Calculated properties

PbSb2O6-type manganese antimonate, (11-20) face, film 7.8 angstroms in thickness | HSE06 hybrid DFT | magnetization M: 0.56 μB per atom
monoclinic CaGa4O7 (space group C2/c, #15), substitutional Mo impurity at the Ga site (site 2 of 2), on 1 of 16 sublattice sites | LC-ωPBE | computed E_gap (HOMO-LUMO): 6.614 eV | net spin magnetic moment per cell: 1 μB
tetragonal Rb2CuF5 (space group P4/mmm, #123), neutral Rb vacancy, 32-atom simulation cell | EV93 (remark: doubtful) | net spin magnetic moment per cell: 0.002 μB | largest atomic spin magnetic moment: 0.789 μB
tetragonal Ti2MnPt2CuAl2 (space group P-4m2, #115), neutral Cu vacancy, 32-atom supercell, referenced to the pure elements | HSE06 hybrid DFT (remark: doubtful: it includes the strain energy of another functional's geometry) | energy of formation: 0.15 eV
orthorhombic ordered Ba0.5Ca0.5MgBi2 (space group Imma, #74) | optPBE-vdW | cell volume per atom: 33.0 A^3/atom
tetragonal TiVRu (space group I4mm, #107), substitutional W impurity at the Ti site, on 1 of 9 sublattice sites | r2SCAN meta-GGA | electronic density of states near the Fermi level (within about 0.4 eV): 0.490 states/eV per atom
monoclinic Hf2WAlGa2 (space group C2/m, #12) | MACE-MPA-0 (machine-learned potential) | speed of sound (shear waves, polycrystal): 2.634 km/s | elastic-constant Debye temperature T_D: 340.6 K
tetragonal Ta2NbMo5 (space group I4/mmm, #139), substitutional Hf impurity at the Nb site, on 1 of 4 sublattice sites | r2SCAN meta-GGA | a-axis length: 4.532 Å | unit-cell parameter c: 12.81 Å | mean dopant-site bond length (CN = 8): 2.788 Å | change in average atomic volume: 0.417 %
tetragonal WPtCu (space group P4/nmm, #129), (100) face, film 4.1 angstroms in thickness | BEEF-vdW (remark: doubtful: it includes the strain energy of another functional's geometry) | surface energy γ: 2.28 J/m^2
monoclinic PdCuP2O7 (space group C2, #5), neutral Kr interstitial, 33-atom simulation cell | r2SCAN meta-GGA (remark: not the ground state) | electronic density of states near the Fermi level (within about 0.4 eV): 0.151 states/eV per atom | spin polarization P close to the Fermi level: -28.49 % | net spin magnetic moment per cell: 2.984 μB | largest atomic spin magnetic moment: 0.726 μB
monoclinic V5Se2S2 (space group C2/m, #12), (001) face, film 12.9 angstroms in thickness | r2SCAN meta-GGA | work function: 3.73 eV
orthorhombic ordered Bi2Te0.5S2.5 (space group Pmn21, #31) | r2SCAN+D3(BJ) | electron effective mass: 0.29 mₑ
monoclinic WSSe (space group Pm, #6), 2D slab, 2-layer | HISS (remark: doubtful) | electron affinity (EA): 3.78 eV
rhombohedral CaAg2Ga (space group R-3m, #166), (10-10) face, film 3.9 angstroms in thickness | HISS | work function: 3.32 eV
monoclinic Ti2RhS4 (space group C2/m, #12) | GGA-PBEsol | lowest zone-centre optic mode frequency (negative when imaginary): 150.2 cm^-1
tetragonal HfNi8 (space group I4/mmm, #139) | vdW-DF-C09 (remark: doubtful: it includes the strain energy of another functional's geometry) | E_f: -0.21 eV atom⁻¹
Ba4In2O (space group I41/amd), (001) surface, 22.8 Å film | BEEF-vdW | electronic density of states near the Fermi level (within about 0.2 eV): 0.881 states/eV per atom
Mg2FeO4 (space group I41/amd), neutral N interstitial, 28-atom cell | PBEsol+DMFT | maximum long-time d-shell magnetic moment in the paramagnetic phase: 4.653 μB | highest instantaneous on-site magnetic moment of the d electrons: 4.684 μB
monoclinic LaAu2ZnAl2 (space group C2/m, #12), substitutional Cd impurity at the Au site, on 1 of 8 sublattice sites | HISS | electronic density of states near the Fermi level (within about 0.4 eV): 0.351 states/eV per atom
hexagonal Zr3Co2PtAl3 (space group P-62m, #189), (10-10) face, film 12.0 angstroms in thickness | r2SCAN meta-GGA | average distance from each atom to its closest neighbor: 2.545 Å | film thickness t from the outermost nuclear positions: 10.61 Å | shortest nearest-neighbor distance: 2.461 Å
monoclinic HfPt2S3Se3 (space group Cm, #8) | optB86b-vdW | computed electronic band gap: 0.58 eV
Lu3NiGa2In3 (space group P-62m) | PET-OMat-S (machine-learned potential) | E_f: -0.53 eV atom⁻¹
orthorhombic Nb2Ru2CN (space group Imma, #74) | AM05 | cell volume per atom: 12.0 A^3/atom
tetragonal ordered Ba0.5Sr0.5FeO3 (space group P4/mmm, #123) | GGA-PBEsol | electronic density of states near the Fermi level (within about 0.4 eV): 0.255 states/eV per atom | spin polarization P close to the Fermi level: -26.72 % | largest atomic spin magnetic moment: 2.861 μB